At the hybrid DFT (HSE06) level, rhombohedral HgIn4As4Se [No. 160] shows a calculated band gap of 0.27 eV.
At the DFT (r2SCAN) level, KAs4O6Br [P6/mmm] (on the lattice of KAs4O6Cl) shows an average distance from each atom to its closest neighbor of 2.060 Å and an average of the 24 shortest interatomic distances from the Br site of 3.714 Å.
According to DFT-LDA, tetragonal Cr2Mn3Al [No. 123] has an average DOS within approximately ±0.2 eV of the Fermi level of 0.709 states/eV per atom.
According to r2SCAN+rVV10, rhombohedral Pb3Ge7 [No. 160] has a formation enthalpy of 0.19 eV atom⁻¹.
According to rMS-RPBEl, orthorhombic BaCO3 [No. 44] has a formation enthalpy of -2.15 eV atom⁻¹. As measured, BaCO3 (witherite, Pnma) has a formation enthalpy of -1213 kJ/mol (298 K).
According to DFT-LDA, ScHf3C2S2 [P3m1] has an average DOS within approximately ±0.2 eV of the Fermi level of 0.342 states/eV per atom.
At the r2SCAN+D3(BJ) level, trigonal HfPtS3Te [No. 156] shows a hole eff. mass (directional harmonic avg.) of 1.540 m₀.
According to DFT (r2SCAN), zinc blende BeSe [No. 216] ((001) plane strained biaxially by +0.5%) has a calculated lowest direct band-gap energy E_dir of 4.956 eV. Experiment gives unstrained BeSe (zincblende, F-43m) a smallest direct gap of 5.5 eV (direct gap at zone centre).
At the PET-OMAD-S (machine-learned potential) level, monoclinic ordered InP0.5As0.5 [No. 11] shows a ΘD (elastic) of 236.4 K.
At the DFT (PBEsol) level, BaSrSn [F-43m] shows a Voigt-Reuss-Hill Poisson ratio ν_VRH of 0.288, a longitudinal sound speed in the polycrystalline material of 3.063 km s⁻¹, a transverse sound velocity vt of the polycrystalline aggregate of 1.671 km s⁻¹ and a ΘD (elastic) of 156.4 K.
According to DFT (PBEsol), tetragonal VNb2Rh3 [No. 123] has an average DOS within approximately ±0.2 eV of the Fermi level of 0.929 states/eV per atom, a G_VRH of 92.33 GPa, a VRH Young's modulus of 246.3 GPa, a C11 of 403.4 GPa, a C12 of 134.9 GPa and a C13 of 189.6 GPa.
According to MACE-MPA-0 (machine-learned potential), triclinic Rb2SeSO5 [No. 1] has a V/N of 23.0 Å^3/atom.